Simulation summary

At the r²SCAN level, Ge₄PdPt₃ in Pm (+2% [010] uniaxial strain, lateral dimensions fixed) shows a mean nearest-neighbour distance of 2.491 Å, a minimum first-shell coordination distance d_min of Pd of 2.491 Å and a distance from palladium to the furthest atom in its first coordination sphere of 3.035 Å.
According to GGA-PBE, Li7Ge2 in Cmmm (on the lattice of Li7Sn2) has a mean nearest-neighbour distance of 2.731 Å and an average distance from the Ge site to its 14 nearest neighbors of 3.019 Å.